{"compound": "Ta4Nb3MoC6", "space_group": "Pm", "method": "DFT-PBEsol", "mean distance from Nb to its 3 nearest neighbours [Å]": 2.187, "mean distance from Mo to its 3 nearest neighbours [Å]": 2.103}
{"compound": "CN2NbTa2", "space_group": "Amm2", "method": "DFT-PBE", "mean distance from Nb to its 3 nearest neighbours [Å]": 2.067}